First-principles data

[r2SCAN] AgAuCa4N [Cmcm, #63]: mean imaginary part of the interband dielectric function from 800 to 2500 nm = 20
[r2SCAN] CNiY [P42/mmc, #131]: mean imaginary part of the interband dielectric function from 800 to 2500 nm = 18
[r2SCAN] Mg2Pt9Y [R-3m, #166]: mean imaginary part of the interband dielectric function from 800 to 2500 nm = 57
[r2SCAN] Mn6RhRu [P4/mmm, #123]: mean imaginary part of the interband dielectric function from 800 to 2500 nm = 32
[r2SCAN] FeRu2V3 [P4/mmm, #123]: mean imaginary part of the interband dielectric function from 800 to 2500 nm = 49
[r2SCAN] Pt7Cu3 [C2/m]: mean imaginary part of the interband dielectric function from 800 to 2500 nm = 79
[r2SCAN] Al3HfRh4 [R-3m, #166]: mean imaginary part of the interband dielectric function from 800 to 2500 nm = 21
[r2SCAN] Hf2InTi [P4/mmm, #123]: mean imaginary part of the interband dielectric function from 800 to 2500 nm = 32